Calculated properties

[r2SCAN meta-GGA] Ag3Te2 (P-421m, no. 113): density = 7.34 g/cm³, energy above competing phases = 28 meV/atom, cohesive energy = 2.69 eV/atom, states at Fermi level = 0.86 per eV per atom